Simulation summary

compound & symmetry & system & method & surface energy [J/m²] \\
\hline
W$_{7}$Ni$_{8}$Pd$_{9}$ (001) surface & Pmmm, orthorhombic & no spin & r2SCAN & 1.95 \\